Simulation summary

With PBEsol, we obtain for rock-salt SnP [Fm-3m] (remark: not checked against measurements) a squared free-carrier (Drude) plasma energy of 79.2 eV².
With scalar-relativistic ωB97M-V, we obtain for the Li–Cu pair (neutral atoms, isolated) (lowest state identified, spin-unrestricted SCF) (remark: unlike r2SCAN's) a twice the total spin projection (2S_z) at 0.25 Å of 0.00, a twice the total spin projection (2S_z) at 0.3 Å of 0.00, a twice the total spin projection (2S_z) at 0.35 Å of 0.00, a twice the total spin projection (2S_z) at 0.4 Å of 0.00, a twice the total spin projection (2S_z) at 0.45 Å of 0.00 and a twice the total spin projection (2S_z) at 0.5 Å of 0.00.
Calculations on Li2AgSn [F-43m] (r2SCAN structure) with r²SCAN + spin-orbit coupling + Boltzmann transport with a constant relaxation time (remark: the same calculation in r2SCAN missed its lab check on Hall coefficients for a constant mean free path) yield a normal Hall coefficient at 295 K (low field, negative for n-type conduction) of 2.12 ×10⁻¹⁰ m³/C.
Calculations on P on Si's site with added H near the interface of HfO2/SiO2 on Si0.75Ge0.25(001) strained to Si (3.1 Å into the Si0.75Ge0.25 from interface 1, the upper (001) face of Si0.75Ge0.25 against SiO2) with HSE06 (remark: one site in one model; the passivant doesn't stay bonded at the defect) yield a total spin magnetization in charge state +2 of 0.00 μ_B.
Calculations on the aqueous half-reaction [VOF4(OH)]²⁻ + H⁺ + e⁻ ⇌ [VOF4]²⁻ + H2O with r²SCAN-D4/SMD//B3LYP-D4 with no outer waters (remark: the same calculation in ωB97M-V/SMD missed its lab check; the method's mean absolute error on like measurements is 0.26 V) yield a standard electrode potential relative to the standard hydrogen electrode (SHE) of 0.68 V.
Calculations on SiH3Cl adsorbed on bare Co(0001) (coverage 1.19 per nm², reacted: split into SiH2Cl (on Co) and H (on Co), 1 Si-H bond opened) with r²SCAN+rVV10 (remark: this method missed its lab check) yield an adsorption energy of the reacted state relative to the gas-phase molecule (negative if exothermic) of -2.38 eV.
With ωB97M-V//ωB97X-D3(BJ), we obtain for the gas-phase dissociative ionization e⁻ + CO(OH)2 → C(OH)2 + O⁺ + 2 e⁻ (parent molecule: carbonic acid) a thermodynamic threshold (T = 0 K) of 20.46 eV.
Calculations on B(OEt)3 adsorbed on α-cristobalite SiO2(101) with 4.9 single silanols per nm² (molecular adsorption, coverage 0.61 nm⁻²) with rev-vdW-DF2//r²SCAN+rVV10 (remark: the same calculation in r2SCAN+rVV10 missed its lab check) yield an energy of adsorption, negative when adsorption is favorable of -0.93 eV.